Task: estimate the MPB, on r2SCAN with the gap of HSE06 result for double perovskite NaLaMgWO₆ [C2/m].
Answer: smallest centre-to-centre separation of a waveguide pair at λ = 450 nm 719 nm

Q: What does r²SCAN give for AgCd₇(110) [Fm3̄m]?
A: The work function Φ is 4.08 eV.

Task: estimate the r²SCAN result for V₃O₂Te₄ [C2/m].
Answer: formation energy from the elements -1.12 eV per atom

Task: estimate the r²SCAN result for Zr₂B [R3̄m].
Answer: bulk modulus B0 125 GPa

Q: What does r²SCAN give for Li₂SnSe₃(001) [Cc]?
A: The specific surface energy is 0.45 J/m^2.

Q: What does r²SCAN give for CaLuMn₄Si₄ [P4/mmm]?
A: The magnetic moment per atom is 0.00 Bohr magnetons per atom.

Q: What does r²SCAN give for BaBi₂O₆(21̄1̄2) [P3̄1m] (remark: may be polar)?
A: The specific surface energy is 0.86 J/m^2.

Q: What does the static χ⁽²⁾, static, by perturbation theory give for SmB₆O₈[B(OH)₃](OH)₅ [P1̄]?
A: The static SHG d_max (parallel polarizations) is 0.00 pm/V and the powder average of the second-order non-linear coefficient d at zero frequency is 0.00 pm/V.